Calculated properties

* MnFe3 (space group P63/mmc), Ru substituting for Fe, 1 in 18: PET-OMat-S (machine-learned potential) substitution energy 0.22 eV
* 6R-TaS2 (space group R3m), Si substitutional on S (site 3 of 4), 1 in 16: rVV10 substitution energy 3.77 eV
* skippenite (Bi2Se2Te) (space group R-3m), Pt substituting for Bi, 1 in 14: rev-vdW-DF2 (remark: doubtful) substitution energy 1.03 eV
* GaNaO2 (space group I-42d), Li substitutional on Na, 1 in 8: PET-OMAD-S (machine-learned potential) substitution energy -0.26 eV
* SnZnCs2Te4 (space group I-42m), Pb substitutional on Sn, 1 in 4: DFT-LDA (remark: doubtful: it includes the strain energy of another functional's geometry) substitution energy 0.65 eV
* Ti6Ge2Si (space group P31m), Sb substitutional on Si, 1 in 6: OFR2 (remark: doubtful: it includes the strain energy of another functional's geometry) substitution energy 1.36 eV
* Hf3N (space group R-3c), Zr substitutional on Hf, 1 in 24: OFR2 (remark: doubtful: it includes the strain energy of another functional's geometry) substitution energy 0.04 eV
* Fe4MnSc (space group F-43m), Os substitutional on Fe, 1 in 16: PET-OMat-S (machine-learned potential) substitution energy 0.00 eV
* FeZr6Si2 (space group P31m), In substitutional on Si, 1 in 6: r²SCAN substitution energy 1.26 eV
* NiTi2 (space group Fd-3m), As substitutional on Ni, 1 in 8: r2SCAN+rVV10 substitution energy -1.26 eV
* L12 SnPd3, As substitutional on Sn, 1 in 8: N12 (remark: doubtful) substitution energy 1.39 eV
* NiNb4As (space group P4/mcc), Zr substitutional on Nb, 1 in 16: r²SCAN substitution energy -0.33 eV